First-principles data

We ran optB86b-vdW on r2SCAN geometries on interstitial Mo in NbC in Fm-3m (remark: not checked against measurements) and found that its E_sol(Mo) vs. bulk Mo is 9.39 eV. We ran RPBE on rescaled r2SCAN geometries on N at an interstitial site in platinum in No. 225 (most favorable site, N 4-fold coordinated to Pt, μ_N referenced to NH3 consumed and H2 formed) (remark: the same calculation in r2SCAN missed its lab check on heats of solution; run without spin, though r2SCAN would give the crystal moments) and found that its solution energy without ZPE correction is 3.10 eV and its solution energy including r2SCAN zero-point energy is 2.72 eV. We ran DD-PBE0 on r2SCAN geometries on Ru interstitial in a-SiOCN with 11% H (q = +3 e, Fermi level in mid-gap, arithmetic mean over the global-minimum sites of the cells) (remark: not checked against measurements; the glass is a bond-switching model) and found that its insertion energy relative to an isolated Ru atom is 3.19 eV. We ran r2SCAN on an interstitial Zn in PSG, P/Si = 0.125 (q = +1 e, Fermi level in mid-gap, arithmetic mean over the global-minimum sites of the cells) (remark: not checked against measurements; the glass is a bond-switching model) and found that its incorporation energy with respect to bulk Zn is 1.63 eV and its insertion energy relative to an isolated Zn atom is 0.15 eV.